orthorhombic yttrium trifluoride was studied in DFT-r2SCAN, where its magnetization M equals 0.0 Bohr magnetons per atom. Within DFT-r2SCAN, Ba2ThO4 (space group Pbam) is found to have a magnetization M of 0.0 Bohr magnetons per atom. Within DFT-r2SCAN, rock-salt MgSe (space group Fm-3m) is found to have a magnetization M of 0.0 Bohr magnetons per atom. rock-salt NbC (space group Fm-3m) was studied in DFT-r2SCAN, where its magnetization M equals 0.0 Bohr magnetons per atom. ScHf2Po3Te3 (space group P-31m, no. 162) was studied in r²SCAN+rVV10, where its magnetization M equals 0.0 Bohr magnetons per atom. Within DFT-r2SCAN, LaMgNi (space group P-62m, no. 189) is found to have a magnetization M of 0.0 Bohr magnetons per atom. Be2Al2SnO7 (space group R32, no. 155) was studied in r²SCAN+rVV10, where its magnetization M equals 0.0 Bohr magnetons per atom. Within DFT-r2SCAN, LuMgHfN3 (space group Imm2) is found to have a magnetization M of 0.0 Bohr magnetons per atom. Heusler Co2FeGa was studied in DFT-r2SCAN, where its magnetization M equals 1.3 Bohr magnetons per atom. As measured, it has a saturation moment per atom of 1.29 μB. Within r²SCAN+rVV10, Pb2HfGeO6 (space group R3, no. 146) is found to have a magnetization M of 0.0 Bohr magnetons per atom. BaCaSiSeS3 (space group Pnma, no. 62) was studied in DFT-r2SCAN, where its magnetization M equals 0.0 Bohr magnetons per atom. RbBiCl4 (space group P2/c, no. 13) was studied in r²SCAN+rVV10, where its magnetization M equals 0.0 Bohr magnetons per atom. LuAgTe2 (space group P2/m, no. 10) was studied in r²SCAN+rVV10, where its magnetization M equals 0.0 Bohr magnetons per atom. rock-salt manganese monoxide was studied in r²SCAN+U, where its magnetization M equals 0.0 Bohr magnetons per atom. Within r²SCAN+rVV10, Cu4TiS4 (space group I-42m) is found to have a magnetization M of 0.0 Bohr magnetons per atom. Within r²SCAN+rVV10, LiYS2 (space group R-3m, no. 166) is found to have a magnetization M of 0.0 Bohr magnetons per atom.